Simulation summary

Q: What does r2SCAN+rVV10 give for Mg2ZrTe4 (Cmmm)?
A: The ρ is 5.29 g cm⁻³, the decomposition energy (negative if stable) is 62 meV per atom and the cohesive energy is 3.78 eV/atom.

Task: estimate the r2SCAN+rVV10 result for La4RhTe3 (P2/c).
Answer: ρ 6.62 g cm⁻³, decomposition energy (negative if stable) 31 meV per atom, cohesive energy 5.33 eV/atom and Fermi-level density of states 0.58 per eV per atom

Q: What does HSEsol give for PbLu15W7TcO48 (P1)?
A: The ρ is 9.75 g cm⁻³ and the decomposition energy (negative if stable) is 16 meV per atom.

Task: estimate the r²SCAN result for Sc2Hf3O3 (P63/mmc).
Answer: ρ 9.93 g cm⁻³, decomposition energy (negative if stable) 188 meV per atom, cohesive energy 6.68 eV/atom and Fermi-level density of states 0.51 per eV per atom

Q: What does GGA-PBEsol give for HfZrPd (P4/nmm)?
A: The ρ is 10.87 g cm⁻³, the decomposition energy (negative if stable) is 60 meV per atom and the Fermi-level density of states is 0.77 per eV per atom.

Task: estimate the r²SCAN result for K2MgAu9 (P2/m).
Answer: ρ 12.05 g cm⁻³, decomposition energy (negative if stable) 10 meV per atom, cohesive energy 3.17 eV/atom and Fermi-level density of states 0.22 per eV per atom

Task: estimate the r²SCAN result for Fe2Cu (C2/m).
Answer: ρ 8.29 g cm⁻³, decomposition energy (negative if stable) 29 meV per atom, cohesive energy 4.38 eV/atom and Fermi-level density of states 0.56 per eV per atom

Q: What does r²SCAN give for ZnBe2N2 (P-3m1)?
A: The ρ is 4.83 g cm⁻³, the decomposition energy (negative if stable) is 89 meV per atom and the cohesive energy is 4.46 eV/atom.

Task: estimate the rev-vdW-DF2 result for InO(NO3) (P-1).
Answer: ρ 4.02 g cm⁻³ and decomposition energy (negative if stable) 28 meV per atom

Task: estimate the r2SCAN+rVV10 result for Bi8W7Se6S20 (P3).
Answer: ρ 6.87 g cm⁻³, decomposition energy (negative if stable) 35 meV per atom and cohesive energy 4.46 eV/atom

Task: estimate the r²SCAN result for AlB2-type VB2 (P6/mmm).
Answer: ρ 5.18 g cm⁻³, decomposition energy (negative if stable) -61 meV per atom, cohesive energy 6.44 eV/atom and Fermi-level density of states 0.40 per eV per atom
Experimentally, it has a density of 5.1 g/cm³ (AlB2 type, X-ray density) and a cohesive energy of 6.334 eV per atom (derived from the formation enthalpy).

Task: estimate the r²SCAN result for Li2IrO3 (C2/c).
Answer: ρ 7.95 g cm⁻³, decomposition energy (negative if stable) -3 meV per atom and cohesive energy 4.69 eV/atom

Q: What does GGA-PBEsol give for ZrTiGeSi3 (C2)?
A: The ρ is 5.30 g cm⁻³, the decomposition energy (negative if stable) is 98 meV per atom and the Fermi-level density of states is 0.37 per eV per atom.

Task: estimate the r2SCAN+rVV10 result for LiGe3P3 (I4/m).
Answer: ρ 3.25 g cm⁻³, decomposition energy (negative if stable) 79 meV per atom and cohesive energy 3.62 eV/atom

Task: estimate the r²SCAN result for Pt3In2 (Pnma).
Answer: ρ 14.65 g cm⁻³, decomposition energy (negative if stable) 40 meV per atom, cohesive energy 4.91 eV/atom and Fermi-level density of states 0.30 per eV per atom

Q: What does GGA-PBEsol give for ScCo3B2 (P6/mmm)?
A: The ρ is 6.79 g cm⁻³, the decomposition energy (negative if stable) is -44 meV per atom and the Fermi-level density of states is 0.46 per eV per atom.

Task: estimate the r²SCAN result for V2C (divanadium carbide) (P-3m1).
Answer: ρ 5.86 g cm⁻³, decomposition energy (negative if stable) 12 meV per atom, cohesive energy 6.21 eV/atom and Fermi-level density of states 0.35 per eV per atom
Experimentally, V2C (P-3m1) has a density of 5.75 g/cm³ (Mo2C type, x-ray).

Task: estimate the r²SCAN result for YCo2B2 (I4/mmm).
Answer: ρ 6.43 g cm⁻³, decomposition energy (negative if stable) -46 meV per atom and Fermi-level density of states 0.30 per eV per atom

Task: estimate the r²SCAN result for Ni5Pt3 (P3m1).
Answer: ρ 14.40 g cm⁻³, decomposition energy (negative if stable) 48 meV per atom, cohesive energy 5.10 eV/atom and Fermi-level density of states 0.85 per eV per atom

Q: What does HSEsol give for Y7Cu16Sc8GaTe32 (Cm)?
A: The ρ is 6.00 g cm⁻³ and the decomposition energy (negative if stable) is 44 meV per atom.

Q: What does r2SCAN+rVV10 give for Ba5Sn3 (P63/mcm)?
A: The ρ is 4.93 g cm⁻³, the cohesive energy is 3.39 eV/atom and the Fermi-level density of states is 1.134 per eV per atom.

Q: What does r²SCAN give for Mg2Pt2Ru3IrO16 (Imm2)?
A: The ρ is 7.75 g cm⁻³, the decomposition energy (negative if stable) is 15 meV per atom and the cohesive energy is 4.85 eV/atom.

Task: estimate the r2SCAN+rVV10 result for RbY2AgSe4 (Cmcm).
Answer: ρ 5.26 g cm⁻³ and cohesive energy 4.65 eV/atom

Task: estimate the r²SCAN result for Cs4Ta3VN8 (P-4).
Answer: ρ 6.23 g cm⁻³, decomposition energy (negative if stable) 10 meV per atom and cohesive energy 5.43 eV/atom

Task: estimate the r2SCAN+rVV10 result for C40 tungsten disilicide.
Answer: ρ 10.01 g cm⁻³, decomposition energy (negative if stable) 72 meV per atom and cohesive energy 6.27 eV/atom
Experiment gives WSi2 (P6222) a density of 10.12 g/cm³ (CrSi2 type (C40), X-ray density).

Q: What does r²SCAN give for SnSe2 (tin diselenide) (Pnma)?
A: The ρ is 5.62 g cm⁻³, the decomposition energy (negative if stable) is 29 meV per atom and the cohesive energy is 3.17 eV/atom.
As measured, SnSe2 (P-3m1) has a cohesive energy of 3.03 eV per atom (heats of formation). As measured, SnSe2 (trigonal, P-3m1) has a density of 6.01 g/cm³.

Q: What does r²SCAN give for Y2S3 (yttrium sulfide) (Fddd) (no spin)?
A: The ρ is 3.49 g cm⁻³ and the cohesive energy is 5.82 eV/atom.
In the lab, Y2S3 (P21/m) shows a cohesive energy of 5.91 eV per atom (heats of formation). In the lab, Y2S3 (monoclinic, P21/m) shows a density of 3.87 g/cm³ (theoretical density).

Task: estimate the r²SCAN result for AlSb (F-43m).
Answer: ρ 4.19 g cm⁻³, decomposition energy (negative if stable) -270 meV per atom and cohesive energy 3.34 eV/atom
Experimentally, it has a density of 4.26 g/cm³ (cubic, 298 K) and a cohesive energy of 160 kcal/mol (ZnS type, atomization enthalpy at 298 K, thermochemical cycle).

Q: What does r²SCAN give for Sc6Nb3C8 (P1)?
A: The ρ is 4.83 g cm⁻³, the decomposition energy (negative if stable) is 13 meV per atom, the cohesive energy is 6.85 eV/atom and the Fermi-level density of states is 0.09 per eV per atom.

Task: estimate the r²SCAN result for LaCu4P3 (P4/nmm).
Answer: ρ 6.56 g cm⁻³, decomposition energy (negative if stable) 11 meV per atom, cohesive energy 4.27 eV/atom and Fermi-level density of states 0.14 per eV per atom

Task: estimate the r2SCAN+rVV10 result for Li3Ga3SiTe4Se4 (P2).
Answer: ρ 4.49 g cm⁻³, decomposition energy (negative if stable) 14 meV per atom and cohesive energy 3.39 eV/atom

Q: What does r2SCAN+rVV10 give for Na3Nb2O4 (P-3m1)?
A: The ρ is 4.71 g cm⁻³, the decomposition energy (negative if stable) is 84 meV per atom, the cohesive energy is 5.30 eV/atom and the Fermi-level density of states is 0.04 per eV per atom.